Computed values

1. Al3 As2 P1 [No. 44]: DFT (PBE) incompressibility 72 GPa
2. AlB3N4 [C2/m], -1% biaxial strain in the (001) plane: rVV10 (remark: doubtful: the cell may not be fully relaxed) orientationally averaged effective hole mass (harmonic average) 1.582 m0, total energy per atom referenced to zero strain 3.371 meV/atom
3. Al1 Li1 O2 [No. 166]: DFT (PBE) (remark: without LO-TO splitting) ω_max(Γ) 829 1/cm
4. SnSiO4 [I-4m2]: mBJ orientationally averaged effective hole mass (harmonic average) 2.916 m0